Computed values

According to r2SCAN, slip by 1/2[1-10] on (111) in GaAs (F-43m) (in the shuffle set, with 2×10²⁰ free electrons per cm³) has a slip vector length of 4.008 Å.
According to r2SCAN, shear displacement of 1/6[11-2] across the (111) slip plane in cubic ZnS (zinc(II) sulfide) (F-43m) (glide set, n = 10×10²⁰ cm⁻³) has a slip vector length of 2.201 Å.
At the r2SCAN level, shear displacement of 1/3[1-100] across the (0001) slip plane in hexagonal InN (indium(III) nitride) (P6_3mc) (glide set, 2% biaxial tensile strain in the slip plane) shows a slip vector length of 2.089 Å.
According to r2SCAN, shear displacement of 1/3[2-1-10] across the (0001) slip plane in hexagonal Os (osmium) (P6_3/mmc) has a slip vector length of 2.738 Å.